formula & system & functional & remark & ⁷⁵As principal hyperfine coupling constant of smallest magnitude [MHz] & arsenic-75 hyperfine tensor eigenvalue with the middle absolute value [MHz] & arsenic-75 hyperfine tensor eigenvalue with the largest absolute value [MHz] \\
\hline
cubic gallium monoarsenide & Se_As-V_Ga pair, charge 0, spin 1, about Cs symmetry, nucleus: As with 4 Ga at 2.45 to 2.47 Å, 4.08 Å from the atom with the most spin, mean of 2 alike & HSE06 & the ground state is unsure; the isotropic part lacks core polarization; in a test radical the isotropic part was over 25% off the all-electron value & -0.29 & -0.80 & 26.9 \\